According to DFT (PBEsol), fct CoPt (+1% uniaxial strain along [001]) has a strain averaged over the two transverse directions of -0.296 %. According to PET-OMat-S+D3(BJ) (machine-learned potential), CSe2 (P42/mnm) has a volume per atom of 29.9 Å^3/atom.